Calculated properties

According to r2SCAN+rVV10, Fe on the Ga site (next to 4 N) in rhombohedral AlGa₅N₄P₂ (R3) (1 out of 10) has a substitution energy of 1.4 eV.
At the AM05 level, Li on the Cu site in chalcopyrite CuGaS₂ (1 out of 10) (remark: doubtful: it includes the strain energy of another functional's geometry) shows a substitution energy of -1.8 eV.
At the AM05 level, Zr on the Ti site in orthorhombic GeHf₂O₈Ti (Pmmm) (1 out of 4) (remark: doubtful: it includes the strain energy of another functional's geometry) shows a substitution energy of -0.9 eV.
At the DFT (LDA) level, Ni on the Co site in monoclinic Co₄Ge₄Zr₃ (C2/m) (1 out of 12) (remark: doubtful: it includes the strain energy of another functional's geometry) shows a substitution energy of -0.3 eV.